DFT results

β-Si3N4(0001) with 6.0 NH2 and 6.0 NH per nm², reaction Ga-N-H* + TiCl4 → Ga-N-TiCl3* + HCl (next cycle's ligand exchange; following N-H* + GaMe3 → N-GaMe2* + CH4 and then N-GaMe2* + NH3 → N-GaMe(NH2)* + CH4 and then N-GaMe(NH2)* + NH3 → N-Ga(NH2)2* + CH4; the grafted Ga is bonded to one N and one NH2 of the surface), 1.50 nm² cell / transition-state theory on r²SCAN+rVV10 (remark: this method missed its lab check on barriers; a higher saddle may lie on the way; the products lie above the transition state) / log10 of the rate constant of crossing the barrier in s⁻¹ (from the adsorbed state, 100 °C) -0.4 / log10 of the rate constant of crossing the barrier in s⁻¹ (from the adsorbed state, 200 °C) 2.3 / log10 of the rate constant of crossing the barrier in s⁻¹ (from the adsorbed state, 300 °C) 4.1 / log10 of the rate constant of crossing the barrier in s⁻¹ (from the adsorbed state, 400 °C) 5.3
hexagonal lanthanum oxide [P-3m1, #164], vacancy on the O sublattice paired with a substitutional Al impurity at the La site (V_{O}–Al_{La}), q = +1, S = 1/2, 6-fold coordinated O site with a mean La–O distance of 2.73 Å, approximate Cs symmetry / r²SCAN on HSE06 geometries / net spin on all the Al atoms 0.01 electrons / net spin on all the La atoms 0.72 electrons / net spin on all the O atoms 0.28 electrons
freestanding (111) film of orthorhombic TiO₂ (brookite, space group Pbca) with a thickness of 4 cation layers, HF adsorbed on both surfaces at 4 per 74 Å² each, indexed to lattice parameters 9.2, 5.4 and 5.1 Å / r²SCAN+rVV10 (remark: not checked against measurements; these methods wrongly put other TiO2 phases below rutile) / energy relative to the bulk rutile (P42/mnm) phase and free HF at 0 K -91.4 meV per cation / energy of the crystal that it was cut from relative to the bulk rutile (P42/mnm) phase -15.8 meV per cation
bare Ta(110), C atom (in C4F2; bonded to F and C, and to 3 Ta of the surface) of reacted hexafluorobutadiene (split into 4 × F (on Ta) and C4F2 (on Ta)), coverage 0.81 per nm² / r²SCAN ΔSCF on r²SCAN+rVV10 geometries (remark: not checked against measurements; other products may be lower) / core-level C 1s binding-energy shift (relative to C bonded to 2 F and C in gaseous C4F6, after adding the adsorbate-free surface's work function) -6.06 eV / initial-state part of the C 1s shift (relative to C bonded to 2 F and C in gaseous C4F6, after adding the adsorbate-free surface's work function) -2.51 eV / final-state (screening) part of the C 1s shift (relative to C bonded to 2 F and C in gaseous C4F6, after adding the adsorbate-free surface's work function) -3.55 eV
reaction Ta(N(CH3)2)5* → Ta(N(CH3)2)4* + N(CH3)2* on N-terminated ε-TaN(10-11) / r²SCAN+rVV10//rev-vdW-DF2 (remark: the same calculation in rev-vdW-DF2 missed its lab check) / activation barrier from the adsorbed reactant 0.27 eV / energy of the transition state relative to the gas-phase reactant -2.91 eV
near-interface As_Si in the Si₄O₅N₂/Si(001) system, 1.6 Å deep in the a-Si₄O₅N₂ layer measured from interface 2, bonded to 1 N and 3 O / TASK (remark: one site in one model; shallow levels aren't counted; includes a wider rearrangement of the stack) / stable charge with the Fermi level at the VBM of Si 1 e / stable charge with the Fermi level at the CBM of Si -1 e
GaN (P63mc) with Ti on 2.78% of the Ga sites (1.2×10²¹ cm⁻³), periodic array of neutral dopants, at the undoped r2SCAN lattice, site symmetry m, no spin-orbit coupling / r2SCAN (remark: not checked against measurements; another form is close in energy, and other methods may prefer it; dopant states pin the Fermi level, so the carrier count is an estimate) / mean energy of the second-lowest majority-spin Ti d level in the conduction band (above the valence band edge) 3.54 eV / bottom of the second-lowest majority-spin Ti d level in the conduction band (above the valence band edge) 3.47 eV / top of the second-lowest majority-spin Ti d level in the conduction band (above the valence band edge) 3.58 eV / filling of the second-lowest majority-spin Ti d level in the conduction band 0.0 % / share on Ti of the second-lowest majority-spin Ti d level in the conduction band 79 %
ordinary O atom close to the interface between SiO₂ and the underlying Si(110), 0.7 Å into the amorphous SiO2 from interface 1, total charge +1, reaction: H in a bond of the channel → H on the interface's O / r2SCAN (remark: one path at one site in one model; the reactants have a lower arrangement; only H's modes are counted; not checked against measurements) / zero-point correction to the forward barrier (with hydrogen) -0.090 eV / zero-point correction to the forward barrier (with deuterium) -0.064 eV / zero-point correction to the reverse barrier (with hydrogen) -0.176 eV / zero-point correction to the reverse barrier (with deuterium) -0.124 eV / zero-point correction to the reaction energy (with hydrogen) 0.086 eV / zero-point correction to the reaction energy (with deuterium) 0.061 eV
pre-reactive complex for the protonolysis reaction In(CH₃O)(CH₃)₂ + CH₃OH → In(CH₃O)₂(CH₃) + CH₄ in the gas phase, multiplicity = 1 / PBE0-D3(BJ)//ωB97X-D3(BJ) (remark: not checked against measurements) / enthalpy at 298 K relative to the separated reactants -64.5 kJ/mol
monoclinic zirconia [P2₁/c, #14], substitutional Cd impurity at the Zr site (Cd_{Zr}), spin magnetic moments of 1 and 0 μB in charge states +1 and 0, respectively / HISS (remark: the same atoms are lower as another defect; such values missed their lab check) / vertical emission energy if radiative (electron capture at charge +1) 3.49 eV
HfH(cyclo[CCHCHCHCH])Cp(NH)Cl adsorbed on Hf/N-terminated HfN(100) / rev-vdW-DF2 (remark: this method missed its lab check; some starts fell apart, so it may be short-lived) / formation energy (against Hf(s), CH4(g), HCl(g), NH3(g) and H2(g)) 3.58 eV
HfO2 [Pca21], Y on Hf's site next to Zr on Hf's site, charge 0, spin 1/2, about C1 symmetry, nucleus: O with 3 Hf at 2.13 to 2.25 Å and 1 O at 2.35 Å, with the most spin / PBEsol on HSE06 geometries (remark: the electron may be partly the host's own) / isotropic ¹⁷O hyperfine coupling a -27.5 MHz / axial ¹⁷O hyperfine coupling b (A∥ = a + 2b) -67.6 MHz / quadrupole coupling eQVzz/h of ¹⁷O -6.01 MHz / net spin on the atom (in its Voronoi cell) 0.440 electrons